r2SCAN meta-GGA run on Sr₂LaMg₂In₂ (space group R3̄m, #166) finished: partial DOS of Sr 4d states at EF per eV and Sr atom = 0.42, partial DOS of La 5d states at EF per eV and La atom = 0.71, partial DOS of La 4f states at EF per eV and La atom = 0.065, partial DOS of In 5s states at EF per eV and In atom = 0.014, partial DOS of In 5p states at EF per eV and In atom = 0.33